When Mn12Ge2SnSi [#202] is calculated with r²SCAN+rVV10, the atomic volume is 15.0 Å³/atom.

When ZnNiRhV [#99] is calculated with GGA-PBEsol, the atomic volume is 12.4 Å³/atom.

We ran PET-OMAD-S (machine-learned potential) on Pb10TeSSe8 [#2] and found that its atomic volume is 28.6 Å³/atom.

When a neutral silver antisite on the gold site (Ag_Au) (site 4 of 4) in Ag4Au7Pd [#2] (24-atom supercell, elemental reference states) is calculated with WC (remark: doubtful: it includes the strain energy of another functional's geometry), the formation energy E_f is -0.03 eV.